Formula; System; Method; Remark; Result
gaseous Pd(NH2)(hfac); name: amido(hexafluoroacetylacetonato)palladium; G0W0@ωB97X-D3(BJ)//ωB97X-D3(BJ); not checked against measurements; "vertical ionization energy from occupied level 13 (counted from the HOMO, degenerate levels as one) 16.1 eV; vertical ionization energy from occupied level 14 (counted from the HOMO, degenerate levels as one) 16.1 eV; vertical ionization energy from occupied level 15 (counted from the HOMO, degenerate levels as one) 16.4 eV; vertical ionization energy from occupied level 16 (counted from the HOMO, degenerate levels as one) 16.8 eV; vertical ionization energy from occupied level 17 (counted from the HOMO, degenerate levels as one) 17.1 eV; vertical ionization energy from occupied level 18 (counted from the HOMO, degenerate levels as one) 17.1 eV"
gaseous NbF5(NMe3); name: pentafluoro(trimethylamine)niobium; G0W0@ωB97X-D3(BJ)//ωB97X-D3(BJ); not checked against measurements; "vertical ionization energy from occupied level 13 (counted from the HOMO, degenerate levels as one) 16.7 eV; vertical ionization energy from occupied level 14 (counted from the HOMO, degenerate levels as one) 17.1 eV; vertical ionization energy from occupied level 15 (counted from the HOMO, degenerate levels as one) 17.3 eV; vertical ionization energy from occupied level 16 (counted from the HOMO, degenerate levels as one) 17.9 eV; vertical ionization energy from occupied level 17 (counted from the HOMO, degenerate levels as one) 21.0 eV; vertical ionization energy from occupied level 18 (counted from the HOMO, degenerate levels as one) 24.0 eV"
gaseous OsOF3; name: trifluorooxoosmium; G0W0@ωB97X-D3(BJ)//ωB97X-D3(BJ); not checked against measurements; "vertical ionization energy from occupied level 13 (counted from the HOMO, degenerate levels as one) 18.1 eV; vertical ionization energy from occupied level 14 (counted from the HOMO, degenerate levels as one) 18.4 eV; vertical ionization energy from occupied level 15 (counted from the HOMO, degenerate levels as one) 18.9 eV; vertical ionization energy from occupied level 16 (counted from the HOMO, degenerate levels as one) 31.6 eV; vertical ionization energy from occupied level 17 (counted from the HOMO, degenerate levels as one) 36.9 eV; vertical ionization energy from occupied level 18 (counted from the HOMO, degenerate levels as one) 37.6 eV"
gaseous In(NCO)2; name: bis(isocyanato)indium; G0W0@ωB97X-D3(BJ)//ωB97X-D3(BJ); not checked against measurements; vertical ionization energy from occupied level 13 (counted from the HOMO, degenerate levels as one) 33.7 eV
gaseous ZrF2(NH2); name: amidodifluorozirconium; G0W0@ωB97X-D3(BJ)//ωB97X-D3(BJ); not checked against measurements; "vertical ionization energy from occupied level 13 (counted from the HOMO, degenerate levels as one) 38.1 eV; vertical ionization energy from occupied level 14 (counted from the HOMO, degenerate levels as one) 38.1 eV; vertical ionization energy from occupied level 15 (counted from the HOMO, degenerate levels as one) 39.2 eV"
gaseous WCl2Br3; name: tribromodichlorotungsten; G0W0@ωB97X-D3(BJ)//ωB97X-D3(BJ); not checked against measurements; "vertical ionization energy from occupied level 13 (counted from the HOMO, degenerate levels as one) 13.9 eV; vertical ionization energy from occupied level 14 (counted from the HOMO, degenerate levels as one) 13.9 eV; vertical ionization energy from occupied level 15 (counted from the HOMO, degenerate levels as one) 14.2 eV; vertical ionization energy from occupied level 16 (counted from the HOMO, degenerate levels as one) 15.0 eV; vertical ionization energy from occupied level 17 (counted from the HOMO, degenerate levels as one) 23.8 eV; vertical ionization energy from occupied level 18 (counted from the HOMO, degenerate levels as one) 24.5 eV"
gaseous SnMe(NH2)2; name: diamido(methyl)tin; G0W0@ωB97X-D3(BJ)//ωB97X-D3(BJ); not checked against measurements; "vertical ionization energy from occupied level 13 (counted from the HOMO, degenerate levels as one) 16.0 eV; vertical ionization energy from occupied level 14 (counted from the HOMO, degenerate levels as one) 22.1 eV; vertical ionization energy from occupied level 15 (counted from the HOMO, degenerate levels as one) 25.7 eV; vertical ionization energy from occupied level 16 (counted from the HOMO, degenerate levels as one) 26.0 eV"
gaseous NbF5(C2H4); name: (ethylene)pentafluoroniobium; G0W0@ωB97X-D3(BJ)//ωB97X-D3(BJ); not checked against measurements; "vertical ionization energy from occupied level 13 (counted from the HOMO, degenerate levels as one) 20.8 eV; vertical ionization energy from occupied level 14 (counted from the HOMO, degenerate levels as one) 25.9 eV; vertical ionization energy from occupied level 15 (counted from the HOMO, degenerate levels as one) 35.6 eV; vertical ionization energy from occupied level 16 (counted from the HOMO, degenerate levels as one) 36.7 eV"